We ran r2SCAN meta-GGA on Sn diffusing by the vacancy mechanism in hexagonal V2AlC (P63/mmc, #194) (on Al's site, paired with a vacancy of Al) and found that its magnetic moment of Sn (in the lowest state) is 0 μB, its relaxation volume (in the lowest state) is 3.9 Å³, its shortest Sn-V distance (in the lowest state) is 2.69 Å and its shortest Sn-Al distance (in the lowest state) is 2.86 Å.